First-principles data

- PaLi$_{3}$O$_{4}$ (space group I4/mmm): DFT (r2SCAN) net magnetic moment μ 0.00 Bohr magnetons per atom
- ScSbTe (space group Pnma): r2SCAN+rVV10 net magnetic moment μ 0.00 Bohr magnetons per atom
- NiCaGe$_{2}$ (space group Cmcm): DFT (r2SCAN) net magnetic moment μ 0.00 Bohr magnetons per atom
- Al$_{2}$S$_{3}$ (space group Imm2): r2SCAN+rVV10 net magnetic moment μ 0.00 Bohr magnetons per atom
- GaBeTa (space group C2/m): DFT (r2SCAN) net magnetic moment μ 0.00 Bohr magnetons per atom
- alpha-AlCe$_{3}$: DFT (r2SCAN) (remark: the magnetic order is undecided) net magnetic moment μ 0.00 Bohr magnetons per atom
- MoO$_{5}$P (space group Cc): r2SCAN+U net magnetic moment μ 0.00 Bohr magnetons per atom
- ScSbS$_{3}$ (space group Pnma): r2SCAN+rVV10 net magnetic moment μ 0.00 Bohr magnetons per atom